NaPbP3O9 (space group P-1, no. 2) / r2SCAN shifted to the HSE06 gap + SOC / n(0): 1.70 / ε∞: 2.89 / real refractive index (589 nm): 1.72 / optical birefringence (λ → ∞): 0.040 / birefringence at 589 nm: 0.041 / Abbe number: 45
lithium manganese indium sulfide LiMnIn4S8 (space group Cm, no. 8) / DFT-HSE06 / calculated minimum direct band gap: 0.97 eV
Ra2NiPoO6 (space group R-3m) / r2SCAN+U / Ni spin moment magnitude (with SOC): 1.64 μ_B
praseodymium zinc germanide Pr2Zn3Ge6 (space group Cmcm, no. 63) / DFT-r2SCAN (remark: metallic, and in good metals electrons carry most of the heat) / ratio of bulk to shear moduli (K/G): 1.54 / speed of sound (longitudinal): 4.66 km s⁻¹ / speed of sound (transverse waves): 2.75 km s⁻¹ / average sound velocity: 3.04 km s⁻¹ / T_Debye: 334 K / κph,min: 0.77 W/m·K
intermetallic Sc2HfZr4 (space group R3m, no. 160) / DFT-r2SCAN / PDOS(EF) of scandium 3d orbitals per eV per atom of Sc: 0.99 / PDOS(EF) of hafnium 5d orbitals per eV per atom of Hf: 0.48 / PDOS(EF) of zirconium 4d orbitals per eV per atom of Zr: 0.89
intermetallic LaYPdZn (space group Amm2, no. 38) / DFT-r2SCAN / Fermi-level density of states: 0.99 per eV per atom
lithium calcium silicate (space group I-42m, no. 121) / GW (G0W0 from r2SCAN) / calculated electronic band gap: 8.62 eV
Cs3PtO4 (space group I4/mmm) / r2SCAN + SOC / magnetic anisotropy energy density: 14.6 MJ/m³ / magnetic anisotropy energy (MAE): 17 meV per magnetic atom
Cs5H3Br2 (space group C2/m, no. 12) / r2SCAN+rVV10 / formation energy relative to the convex hull: 34 meV per atom / atomization energy per atom: 2.36 eV per atom / mass density: 3.64 g/cm^3
rubidium mercury zirconium oxide Rb2HgZr3O8 (space group R3m, no. 160) / DFT-r2SCAN / mean Bader charge on rubidium atoms: 0.87 e / mean Bader charge on mercury atoms: 0.96 e / mean Bader charge on zirconium atoms: 2.63 e / mean Bader charge on oxygen atoms: -1.32 e
ScPtAu2 (space group I-4m2) / DFT-r2SCAN / Fermi-level density of states: 0.29 per eV per atom
MgIn2Al (space group P4mm) / DFT-r2SCAN / first-neighbor distance r(Mg–Al): 2.97 angstrom / first-neighbor distance r(In–Al): 3.07 angstrom / first-neighbor distance r(Mg–In): 3.16 angstrom